{"formula": "Al5As3Sb2", "sg": "Imm2, #44", "case": "(010) facet, film thickness 10.4 Å", "xc": "SCAN", "ionization potential [eV]": 5.29}
{"formula": "In2GaPSb2", "sg": "P3m1, #156", "case": "(11-20) facet, film thickness 8.7 Å", "xc": "r2SCAN meta-GGA", "ionization potential [eV]": 4.93}
{"formula": "SrZrPdTe3", "sg": "P21/m, #11", "case": "(010) facet, film thickness 8.2 Å", "xc": "r2SCAN meta-GGA", "ionization potential [eV]": 4.54}
{"formula": "CsAlCl4", "sg": "Pnma", "case": "(100) surface, 5.8 Å film", "xc": "DFT-LDA", "ionization potential [eV]": 7.52}
{"formula": "Hf2SnSSe5", "sg": "Cm", "case": "sheet, 1 layer", "xc": "r²SCAN+D3(BJ)", "ionization potential [eV]": 6.22}
{"formula": "CdZn3Se3Te", "sg": "P3m1, #156", "case": "(11-20) facet, film thickness 10.3 Å", "xc": "HISS", "ionization potential [eV]": 6.02}
{"formula": "Cs2MnSnTe4", "sg": "Fddd, #70", "case": "(001) facet, film thickness 19.0 Å", "xc": "r2SCAN meta-GGA", "ionization potential [eV]": 4.38}
{"formula": "BeZnS2", "sg": "I-42d, #122", "case": "(110) facet, film thickness 7.2 Å", "xc": "HSE06 hybrid DFT", "ionization potential [eV]": 7.02}